Calculated properties

HfSi grown by thermal ALD on Si-terminated HfSi(210) (indexed with b < c < a) from Hf(N(CH3)2)4 and SiH2Cl2 in sequence, doses: 10 Pa for 2 s then 100 Pa for 10 s, with 5 s purges
functional: a mean-field microkinetic model on r²SCAN+rVV10//rev-vdW-DF2 (worse than guessing on published processes)
remark: this model missed its lab check; growth from the precursor alone may be false; the model has no sink for the precursor's carbon, so any that stays limits growth; saturation is unsure, as dense layers rebuild the surface; no growth of HfSi, with solid SiC favoured; that may be false, as this functional puts deposition too far uphill
net Hf loading per cycle at T = 100 °C: 0.00 atoms/nm²
net Si loading per cycle at T = 100 °C: 0.00 atoms/nm²
net Hf loading per cycle at T = 200 °C: 0.00 atoms/nm²
net Si loading per cycle at T = 200 °C: 0.00 atoms/nm²

thermal ALD of HfN on Hf/N-terminated HfN(100) using HfF4 and then (CH3)2NNH2, doses: 10 Pa for 2 s then 100 Pa for 10 s, with 5 s purges
functional: a mean-field microkinetic model on RPBE//rev-vdW-DF2 (worse than guessing on published processes)
remark: this model missed its lab check; the model lacks some of a nitride's states, so a lack of growth may be false; no growth of HfN; that may be false, as this functional puts deposition too far uphill
net Hf loading per cycle at T = 400 °C: 0.00 atoms/nm²
net N loading per cycle at T = 400 °C: 0.00 atoms/nm²